Calculated properties

orthorhombic ZrTiSi4 in F222, +1.2% axial strain in the [100] direction / PBE / distance from Ti to its farthest first-shell neighbor: 3.303 angstrom / strain averaged over the two transverse directions: -0.179 %
CuCoTiO4 in Imma, -1% biaxial strain in the (001) plane / PBEsol / distance from Ti to its farthest first-shell neighbor: 1.971 angstrom / strain along the (001) plane normal: 1.305 %
orthorhombic TiPtSi2 in Pmn21 / PBE / distance from Ti to its farthest first-shell neighbor: 2.755 angstrom
HfTi2SiO8 in Pmmm, at 2.5 GPa / r²SCAN / distance from Ti to its farthest first-shell neighbor: 2.068 angstrom / ΔV/V: -1.004 %
orthorhombic TiVGe4 in F222, -0.8% axial strain in the [100] direction / PBE / distance from Ti to its farthest first-shell neighbor: 2.856 angstrom / strain averaged over the two transverse directions: 0.147 %
Ti2GeSi3 in C2, -3% biaxial strain in the (001) plane / PBEsol / distance from Ti to its farthest first-shell neighbor: 2.718 angstrom / strain along the (001) plane normal: 0.924 %
monoclinic Ti7IrSi8 in Pm, -0.5% biaxial strain parallel to (001) / PBEsol / distance from Ti to its farthest first-shell neighbor: 2.730 angstrom / strain along the (001) plane normal: 0.540 %
TiNbN2 in C2/m, -2% biaxial strain in the (001) plane / PBEsol / distance from Ti to its farthest first-shell neighbor: 2.115 angstrom / strain along the (001) plane normal: 1.786 %
orthorhombic Ti3Mn3InSb in Amm2, +1.6% biaxial strain parallel to (001) / PBEsol (remark: doubtful) / distance from Ti to its farthest first-shell neighbor: 3.169 angstrom / strain along the (001) plane normal: -1.133 %
orthorhombic hafnium titanate in Pmn21 / PBEsol / distance from Ti to its farthest first-shell neighbor: 1.994 angstrom
orthorhombic ZrTi3O8 in C222, +1.5% axial strain in the [010] direction / PBE / distance from Ti to its farthest first-shell neighbor: 2.105 angstrom / strain averaged over the two transverse directions: -0.461 %
orthorhombic TiMo in Cmmm, +1% axial strain in the [010] direction / PBE / distance from Ti to its farthest first-shell neighbor: 3.186 angstrom / strain averaged over the two transverse directions: -0.348 %